According to DFT-PBEsol, RuIrCo₃ (Imm2) has a N(E) within ~0.2 eV of EF of 1.377 states/eV per atom, a spin polarisation in the vicinity of the Fermi level of 7.36 %, a polycrystalline shear modulus in the Voigt-Reuss-Hill approximation of 171.9 GPa, a Young's modulus (Voigt–Reuss–Hill average) of 430.4 GPa, a maximum atom-resolved spin moment of 0.799 Bohr magnetons and a polycrystalline Poisson's ratio ν (Hill average) of 0.252. According to DFT-PBEsol, the (110) surface plane of Co₄PdNi (Amm2) (t_film = 4.3 Å) has a N(E) within ~0.2 eV of EF of 1.218 states/eV per atom, a spin polarisation in the vicinity of the Fermi level of -75.79 % and a maximum atom-resolved spin moment of 1.921 Bohr magnetons. According to optPBE-vdW, the (100) surface of BaCaPt (P4/nmm) (11.8 Å film) has a N(E) within ~0.2 eV of EF of 0.547 states/eV per atom. At the BEEF-vdW level, the (100) surface plane of Ti₄Co (I4/m) (t_film = 7.0 Å) shows a N(E) within ~0.2 eV of EF of 1.272 states/eV per atom.